{"compound": "monoclinic hafnium(IV) oxide", "space_group": "P2_1/c", "system": "C_i, net spin 0 μB at charge +2 and 1 μB at charge +1", "method": "DFT (r2SCAN)", "remark": "this method missed its lab check", "transition level above valence band (+2/+1) [eV]": 2.70, "transition level below conduction band (+2/+1) [eV]": 1.88}
{"compound": "an O vacancy with added H near the interface of amorphous Al2O3 on amorphous InGaZn4O7", "system": "0.2 Å into the amorphous InGaZn4O7 from interface 2", "method": "hybrid DFT (HSE06)", "remark": "one site in one model; a lower structure may be missing; the passivant doesn't stay bonded at the defect; includes a wider rearrangement of the stack; not checked against measurements", "binding energy (positive if bound) relative to interstitial H 6.9 Å into the amorphous InGaZn4O7 (Fermi level at the VBM of amorphous InGaZn4O7) [eV]": 0.26, "binding energy (positive if bound) relative to interstitial H 6.9 Å into the amorphous InGaZn4O7 (Fermi level at mid-gap of amorphous InGaZn4O7) [eV]": 0.26}
{"compound": "gaseous Mo(CO)6", "system": "name: hexacarbonylmolybdenum", "method": "ωB97X-D3(BJ)", "Mo-C distance (center to ligand) [Å]": 2.060, "smallest C-Mo-C angle [degrees]": 90, "largest C-Mo-C angle [degrees]": 180}
{"compound": "amorphous InGaZnO4 of low density (4.75 g/cm³)", "system": "O atom (bonded to 2 In and 2 Zn; 3.39 Å from the defect) at an O vacancy (charge 0; the missing O was bonded to 3 In; nearest metals In at 1.8 Å, In at 1.9 Å, In at 2.3 Å, Ga at 3.2 Å and Zn at 3.6 Å)", "method": "DFT (r2SCAN)", "remark": "such values missed their lab check; a learned potential made the glass", "quadrupole coupling C_Q of ¹⁷O [MHz]": -2.79, "field-gradient asymmetry η": 0.49}
{"compound": "gas-phase dissociative ionization e⁻ + i-C3F7I → CF3CFICF2⁺ + F + 2 e⁻", "system": "parent molecule: heptafluoro-2-iodopropane", "method": "B2GP-PLYP-D3(BJ)//ωB97X-D3(BJ)", "remark": "this method's mean absolute error is over its lab check's limit", "thermochemical threshold energy at 0 K [eV]": 13.41}
{"compound": "moly disilicide (MoSi2)", "space_group": "I4/mmm", "system": "unsupported (110) film with a thickness of 0.68 nm, made, 3 atomic layers, with 5.6 H atoms/nm² adsorbed in an ordered layer on the top face", "method": "DFT (r2SCAN)", "remark": "this method missed its lab check on elements' work functions", "work function (mean of the top and bottom faces) [eV]": 4.72}
{"compound": "an isolated pair of neutral N and S atoms", "system": "lowest electronic state found, relative to the separate atoms", "method": "scalar-relativistic LDA", "remark": "not checked against measurements", "interaction energy (0.1 Å apart) [eV]": 8455.8, "interaction energy (0.125 Å apart) [eV]": 5942.4, "interaction energy (0.15 Å apart) [eV]": 4398.9, "interaction energy (0.2 Å apart) [eV]": 2653.9, "interaction energy (0.25 Å apart) [eV]": 1706.9, "interaction energy (0.3 Å apart) [eV]": 1136.5}
{"compound": "clean Si(001)-2×1 with rebonded SB steps", "system": "reaction NH3(g) → NH2* + H* (dissociative adsorption) at two neighbouring rebonded atoms at a step's foot (bare Si and bare Si), 4.73 nm² cell", "method": "HSE06-D3(BJ)//r2SCAN+rVV10", "remark": "not checked against measurements; other bonds change too; the steps were kept buckled, though a level form with spins is lower in some methods", "adsorption energy before reaction (negative if bound) [eV]": -1.73, "reaction energy (from the separated reactants to the product) [eV]": -2.48}
{"compound": "4-layer stack of InSe in AbbA BccB CaaC AbbA stacking", "system": "sites lettered from the bottom, anions in capitals, in an applied vertical field D/ε0, positive upward, atoms held fixed", "method": "r2SCAN+rVV10", "remark": "not checked against measurements", "theoretical band gap at -2 V/nm [eV]": 0.911, "theoretical band gap at -1 V/nm [eV]": 1.094, "theoretical band gap at -0.4 V/nm [eV]": 1.157, "theoretical band gap at 0 V/nm [eV]": 1.172, "theoretical band gap at 0.4 V/nm [eV]": 1.163, "theoretical band gap at 1 V/nm [eV]": 1.109}
{"compound": "gas-phase conversion of BCl3 to BCl2NHNH2 via protonolysis by N2H4 with release of HCl", "method": "ωB97X-D3(BJ)", "reaction entropy at 298 K and 1 bar [J/(mol K)]": -8.8, "zero-point contribution to the reaction enthalpy [kJ/mol]": -7.4}
{"compound": "a 5-layer stack of WS2 in AbA BcB CbC AcA CaC stacking", "system": "sites lettered from the bottom, anions in capitals", "method": "r2SCAN+rVV10", "lattice constant (fixed at the lone layer's) [Å]": 3.173}
{"compound": "vacuum-separated Hf0.5Zr0.5O2 (101) slab containing 8 cation planes and constructed from the non-centrosymmetric orthorhombic structure (space group Pca2_1)", "system": "polar axis c, Hf and Zr in alternate planes, with 1 × (O replaced by NH) on each face per 37 Å² cell", "method": "one-shot HSE06 on r2SCAN+rVV10 orbitals and geometries", "remark": "this method missed its lab check; sensitive to the arrangement of H; the k-mesh can miss a band edge", "ionisation energy (from the bulk band edge, polarization's positive face) [eV]": 6.15, "ionisation energy (from the bulk band edge, polarization's negative face) [eV]": 7.74}
{"compound": "(111)-oriented SrTiO3/SrZrO3 perovskite superlattice", "system": "2 and 2 cation planes in turn, stress-free, space group Pc, pseudocubic axes a ≤ b ≤ c, single domain at 0 K and fixed strain", "method": "r2SCAN+rVV10 with PBEsol's Born charges and ε∞", "remark": "this method missed its lab check; omits the quantum motion that keeps real SrTiO3 non-polar", "permittivity between fields of ±1 MV/cm (normal to the layers)": 77.4, "polarization induced by 1 MV/cm (normal to the layers, in the stiffer sense) [μC/cm²]": 6.69, "energy density stored at 1 MV/cm (normal to the layers, in the stiffer sense) [J/cm³]": 3.32, "polarization induced by 1 MV/cm (normal to the layers, in the softer sense) [μC/cm²]": 6.84, "energy density stored at 1 MV/cm (normal to the layers, in the softer sense) [J/cm³]": 3.40}
{"compound": "(0001)-oriented wurtzite-phase ZnO, surface-hydroxylated to 5.6 bridging OH groups/nm²", "system": "O atom (bonded to Mo) of intact adsorbed MoO2Cl2, coverage 0.92 per nm²", "method": "r2SCAN+rVV10", "remark": "the slab has an unscreened polarization field; partly dissociated, with a bond stretched by over 18%; a bond of the surface opens", "bond length O-Mo [Å]": 1.68, "height above the adsorbate-free surface's top heavy atom [Å]": 3.0}
{"compound": "Ti3B4", "space_group": "Immm", "system": "(110) top surface, current along [1-10], single crystal with fully diffuse surfaces", "method": "r2SCAN + a Boltzmann size-effect model", "remark": "not checked against measurements; its bulk resistivity comes from a calculation that missed its lab check", "square-wire resistivity at 295 K (5 nm wide) [μΩ cm]": 40.4, "square-wire resistivity at 295 K (10 nm wide) [μΩ cm]": 26.4, "square-wire resistivity at 295 K (20 nm wide) [μΩ cm]": 19.3}
{"compound": "amorphous In-Zn oxide (In:Zn = 5:1)", "system": "Zn atom (bonded to 4 O; 2.86 Å from the defect) at an O vacancy holding two H (charge 0; as two H on metals; the missing O was bonded to 4 In and 1 Zn; nearest metals Zn at 1.7 Å, In at 2.4 Å, In at 2.6 Å, In at 2.7 Å and In at 2.7 Å)", "method": "LAK on r2SCAN geometries", "remark": "such values missed their lab check; a learned potential made the glass", "quadrupole coupling C_Q of ⁶⁷Zn [MHz]": -21.4}
{"compound": "Σ7 (321)[-111] symmetric tilt grain boundary in bcc Fe", "method": "DFT (r2SCAN)", "remark": "r2SCAN probably overstates its magnetism", "radius of the largest interstitial hole, to the nearest nucleus [Å]": 1.78}
{"compound": "one Rh atom on free-standing monolayer 1T-SnS2 with one S vacancy in the upper face", "method": "rev-vdW-DF2 on r2SCAN+rVV10 geometries", "remark": "the same calculation in r2SCAN+rVV10 missed its lab check", "binding energy (at its deepest site, against the free atom, positive if bound) [eV]": 6.29, "energy relative to the free atom (at the transition state for passing through) [eV]": -3.93, "energy relative to an adatom on the pristine sheet (at its deepest site) [eV]": -1.16, "energy relative to an adatom on the pristine sheet (at the transition state for passing through) [eV]": 1.20}
{"compound": "Ge(100)-2×1:H, with a single H on every dimer atom", "system": "reaction Ge-H* + SiMe3(NMe2) → Ge-SiMe3* + HNMe2 (SiMe3(NMe2) = (dimethylamino)trimethylsilane), 1.28 nm² cell, gas at 10 Pa", "method": "transition-state theory on ωB97M-V//r2SCAN+rVV10", "remark": "r2SCAN+rVV10 missed its lab check on sticking probabilities", "Arrhenius activation energy of the reaction from the adsorbed state (250 °C) [eV]": 1.10, "log10 of the rate constant of the reaction from the adsorbed state in s⁻¹ (250 °C)": 0.4, "log10 of the reverse rate constant in s⁻¹ (250 °C)": 1.3, "log10 of the reaction probability per collision (250 °C)": -12.4}
{"compound": "amorphous 2:1:3 indium-gallium-zinc oxide", "system": "O atom (bonded to 2 In and 2 Zn at 1.91 to 2.36 Å), defect-free, quenched sample 1", "method": "HSE06 on r2SCAN geometries", "remark": "such values missed their lab check; a learned potential made the glass; the sign means little, as η is near 1", "quadrupole coupling C_Q of ¹⁷O [MHz]": -2.10}
{"compound": "organosilicate glass (SiCOH) with CH2 as a quarter of its bridges (modelled as Si32C16O48H32)", "system": "one H2O molecule, at one cell's bottleneck, in a ring of 7 Si and 7 O atoms, centred 2.32 Å from the nearest atom of the undisturbed glass, closest contact H to O 1.78 Å", "method": "r2SCAN+rVV10", "remark": "the glass is a bond-switching model", "length of the hop over the barrier [Å]": 5.0, "largest net move of an atom of the glass in the hop over the barrier [Å]": 0.1, "barrier of that single hop from its shallower side (at coarser settings) [eV]": 0.23, "barrier of that single hop from its deeper side (at coarser settings) [eV]": 0.44}
{"compound": "a-Ga-Zn-O (cation ratio Ga:Zn = 5:1)", "system": "Ga atom (neighbours O at 1.87, 1.94, 2.02 and 2.04 Å; H at 1.68 Å; nearest metal Ga at 3.02 Å; 1.68 Å from the defect) at an O vacancy holding one H (charge 0; as H on metal; the missing O was bonded to 3 Ga; nearest metals Ga at 1.5 Å, Ga at 1.8 Å, Ga at 2.1 Å, Ga at 3.2 Å and Ga at 3.7 Å)", "method": "HSE06 on r2SCAN geometries", "remark": "not checked against measurements; a learned potential made the glass; this method's Ga and In couplings were 30 to 70% too small in two measured radicals; the isotropic part lacks core polarization; this form is never the stable one in HSE06", "isotropic ⁶⁹Ga hyperfine coupling [MHz]": 414, "principal ⁶⁹Ga hyperfine value (smallest in size) [MHz]": 389, "principal ⁶⁹Ga hyperfine value (middle in size) [MHz]": 390, "principal ⁶⁹Ga hyperfine value (largest in size) [MHz]": 462}
{"compound": "amorphous In-Ga-Zn oxide (In:Ga:Zn = 1:2:1)", "system": "Ga atom (bonded to 4 O; 3.24 Å from the defect) at an O vacancy (charge +2; the missing O was bonded to 2 Ga and 1 Zn; nearest metals Zn at 2.2 Å, Ga at 2.3 Å, Ga at 2.3 Å, Ga at 3.0 Å and Ga at 3.2 Å)", "method": "HSE06 on r2SCAN geometries", "remark": "such values missed their lab check; a learned potential made the glass", "quadrupole coupling C_Q of ⁷¹Ga [MHz]": 9.3}
{"compound": "InN", "space_group": "P63mc", "system": "inversion domain boundary of the type IDB* on (11-20)", "method": "LDA on r2SCAN geometries", "remark": "not checked against measurements", "fault energy [mJ/m²]": 264}
{"compound": "gaseous C5Me5H⁺", "system": "doublet, cation of: pentamethylcyclopentadiene", "method": "ωB97X-D3(BJ)", "zero-point energy [eV]": 6.342}
{"compound": "titanium carbosilicide (Ti3SiC2)", "space_group": "P6_3/mmc", "system": "Cu_Ti, the lowest of the inequivalent sites", "method": "DFT (r2SCAN)", "remark": "not checked against measurements", "solution energy (against bulk Cu and bulk Ti) [eV]": 3.83}
{"compound": "AlMe2Cl adsorbed on hydroxylated monoclinic ZrO2(001), with 7.5 bridging OH per nm²", "system": "coverage 0.93 per nm², intact", "method": "rev-vdW-DF2//r2SCAN+rVV10", "remark": "not checked against measurements; counts from the monomer, though the vapour can be largely dimers", "adsorption energy (negative if bound) [eV]": -1.88}
{"compound": "amorphous In-Ga oxide (In:Ga = 3:1)", "system": "In atom (neighbours O at 2.03, 2.09, 2.10, 2.15 and 2.24 Å; nearest metal In at 3.21 Å; 5.12 Å from the defect) at an O vacancy (charge +1; the missing O was bonded to 4 In; nearest metals In at 2.0 Å, In at 2.3 Å, In at 2.6 Å, In at 3.4 Å and In at 3.9 Å)", "method": "HSE06 on r2SCAN geometries", "remark": "not checked against measurements; a learned potential made the glass; it may ionize in a larger cell; this method's Ga and In couplings were 30 to 70% too small in two measured radicals; the isotropic part lacks core polarization; this form is never the stable one in HSE06", "isotropic ¹¹⁵In hyperfine coupling [MHz]": 106, "principal ¹¹⁵In hyperfine value (smallest in size) [MHz]": 103, "principal ¹¹⁵In hyperfine value (middle in size) [MHz]": 103, "principal ¹¹⁵In hyperfine value (largest in size) [MHz]": 111}
{"compound": "Cu1 La1 Pb1", "space_group": "P6_3/mmc", "system": "r2SCAN structure", "method": "hybrid DFT (HSE06)", "mean Fermi velocity [×10⁵ m/s]": 6.42}
{"compound": "clean Si(001)-2x1", "system": "reaction C2H4(g) → C2H4* (addition to dangling bonds; one C atom bonds to each site) at neighbouring atoms of two dimers in one row (bare Ge and bare Ge), 2.36 nm² cell", "method": "r2SCAN+rVV10", "C-Ge distance at the transition state (a bond that the reaction forms, shorter of two) [Å]": 2.27, "C-Ge distance at the transition state (a bond that the reaction forms, longer of two) [Å]": 3.00, "lower bound on the transition state's imaginary frequency [cm-1]": 102}
{"compound": "polar orthorhombic (Pca21) ZrO2 with La on 6.25% of the cation sites, Ce on 3.12% of the cation sites and compensating vacancies on 1.56% of the O sites", "system": "stress-free, one quasi-random Zr29La2CeO63 cell, single domain, axis 1 the long one and 3 along the polarization as counted from fluorite", "method": "DFT (PBEsol)", "remark": "not checked against measurements", "piezoelectric constant e33 [C/m²]": -1.50, "piezoelectric constant e31 [C/m²]": -1.05, "piezoelectric constant e32 [C/m²]": -1.59, "piezoelectric constant e15 [C/m²]": -0.18, "piezoelectric constant e24 [C/m²]": 0.78}
{"compound": "the gas-phase reaction AlMe2(NEtMe) → AlMe2(NHMe) + C2H4", "method": "ωB97M-V", "magnitude of the transition state's imaginary frequency [cm-1]": 881, "C-H distance in the transition state (breaking bond) [Å]": 1.740, "N-C distance in the transition state (breaking bond) [Å]": 1.562, "N-H distance in the transition state (forming bond) [Å]": 1.136}